Computed values

1. Ba2MgCl6 (P-62m): GGA-PBEsol static dielectric constant 18.3
2. Ba2SnF8 (C2/m): r²SCAN static dielectric constant 6.5